PBEsol predicts that HoB2 (P6/mmm) has an avg. Fermi velocity vF of 1.630 10⁵ m/s and a maximum local spin moment of 3.765 Bohr magnetons.
MACE-MPA-0 (machine-learned potential) gives Ga2AlP3 (P3m1) (+0.5% biaxial strain in the (11-20) plane) an average volume per atom of 21 Å3/atom.
HSE06@PBE predicts that zinc-blende GaP (#216) has a theoretical lowest direct bandgap of 2.840 eV. As measured, it has a smallest direct gap of 2.78 eV (zincblende, 300 K).
PBEsol predicts that HfSi₅N₈ (#82) has a min. optical phonon freq. at Γ (imag. as negative) of 48.62 cm-1, an average ε∞ of 5.313, a mean long-wavelength refractive index of 2.305 and a signed birefringence (nε − nω) of 0.023.
PBEsol predicts that Co₄SiGe₃ (#6) has an average volume per atom of 12 Å3/atom.
PBEsol gives GeSiO₄ (#150) (ε_biax = -1% in the (0001) plane) an average electron effective mass of 0.57 mₑ.
PW91 predicts that monoclinic HfO₂ has a hole effective mass mh* harmonically averaged over directions of 2.463 mₑ.
LDA gives Ca₃Au₈ (#229) an enthalpy of formation of -0.5 eV per atom.